First-principles data

compound, symmetry, system, theory, remark, result
Hf1 Pd1 Se4, P2/m, -, rev-vdW-DF2, -, DOS within ~0.2 eV of EF 0.275 states/eV per atom
O6 Ru1 Sn1 Sr2, I4/m, -, PBE, -, DOS within ~0.2 eV of EF 0.498 states/eV per atom; spin polarisation of the electronic states near the Fermi level -99.92 %; largest on-site spin moment 1.391 μB
Au7 Pd1, Cmmm, -1% uniaxial strain along [100], PBE, -, DOS within ~0.2 eV of EF 0.324 states/eV per atom
Au3 Sn1, P-6m2, at 5 GPa, AM05, -, DOS within ~0.2 eV of EF 0.311 states/eV per atom; average band velocity magnitude at EF 11.40 10⁵ m/s
Cu1 Ga1 O2, R3m, -, MS2, -, DOS within ~0.2 eV of EF 0.353 states/eV per atom; average band velocity magnitude at EF 1.872 10⁵ m/s
FeB-type YNi, -, +1.6% biaxial strain in the (001) plane, PBE, -, DOS within ~0.2 eV of EF 0.747 states/eV per atom
O2 P2 Te1, I4/mmm, -, LDA, -, DOS within ~0.2 eV of EF 0.228 states/eV per atom
Pb1 Si5 Sn2, Cmm2, -, rSCAN, -, DOS within ~0.2 eV of EF 0.042 states/eV per atom
Pt1 Si2 Ti1, P21/m, "+2.25% biaxial strain in the (001) plane, other dimensions held", WC, -, DOS within ~0.2 eV of EF 0.379 states/eV per atom; E_strain 15.89 meV per atom; direction-averaged in-plane stress σip (positive for tension) 6.787 GPa
VO2(R), -, +1% uniaxial strain along [001], LDA, -, "DOS within ~0.2 eV of EF 0.615 states/eV per atom; spin polarisation of the electronic states near the Fermi level 49.73 %; largest on-site spin moment 0.808 μB; E_strain 0.330 meV per atom; uniaxial stress (+ tensile, − compressive) 2.717 GPa"
Cu1 Pt1, P-6m2, -, PBE, doubtful, DOS within ~0.2 eV of EF 0.445 states/eV per atom
ordered Hf0.5Ti0.5N, P4/mmm, -, PBE, -, DOS within ~0.2 eV of EF 0.421 states/eV per atom; average band velocity magnitude at EF 7.173 10⁵ m/s
Fe1 Mn1 Ni1 Pt1, Pmmm, -1.5% uniaxial strain along [100], PBE, -, "DOS within ~0.2 eV of EF 1.069 states/eV per atom; spin polarisation of the electronic states near the Fermi level -47.10 %; largest on-site spin moment 3.372 μB; E_strain 1.076 meV per atom; uniaxial stress (+ tensile, − compressive) -1.784 GPa"
Ag6 Si1 Zn1, Pmm2, -, r²SCAN, -, DOS within ~0.2 eV of EF 0.234 states/eV per atom
C3 Si6 Sn1, Cm, -, PBE, -, DOS within ~0.2 eV of EF 0.211 states/eV per atom
C2 Si1 Ta1, P63mc, -, WC, -, DOS within ~0.2 eV of EF 0.342 states/eV per atom
In5N3As2, I-4m2, -, PBEsol, -, DOS within ~0.2 eV of EF 0.146 states/eV per atom; G_VRH 26.95 GPa; modulus of elasticity (Hill average) 73.20 GPa; elastic stiffness constant C11 126.8 GPa; elastic stiffness constant C12 63.17 GPa; elastic stiffness constant C13 74.22 GPa
Ni1 Pd1, P-6m2, +1.5% biaxial strain in the (10-10) plane, LDA, -, DOS within ~0.2 eV of EF 2.000 states/eV per atom; average band velocity magnitude at EF 2.156 10⁵ m/s; spin polarisation of the electronic states near the Fermi level -78.29 %; largest on-site spin moment 0.791 μB
C1 Ge1 Pb2, Pmn21, -, PBEsol, -, DOS within ~0.2 eV of EF 0.153 states/eV per atom
LiW3S6, P-3m1, -, GFN1-xTB (tight binding), -, DOS within ~0.2 eV of EF 0.473 states/eV per atom; G_VRH 42.37 GPa; modulus of elasticity (Hill average) 106.5 GPa; elastic stiffness constant C11 173.1 GPa; elastic stiffness constant C12 41.05 GPa; elastic stiffness constant C13 38.77 GPa
In1 Sb1 Te3, Immm, at 2 GPa, LDA, doubtful, DOS within ~0.2 eV of EF 0.351 states/eV per atom
hexagonal NiTe, -, -, PBEsol, -, DOS within ~0.2 eV of EF 0.590 states/eV per atom; average band velocity magnitude at EF 5.054 10⁵ m/s
Co2 Fe3 Pd2, R3m, -, PBEsol, -, DOS within ~0.2 eV of EF 1.126 states/eV per atom; spin polarisation of the electronic states near the Fermi level -67.17 %; largest on-site spin moment 2.686 μB
C1 In2 Te1, R3m, +0.5% biaxial strain in the (0001) plane, PW91, -, DOS within ~0.2 eV of EF 0.015 states/eV per atom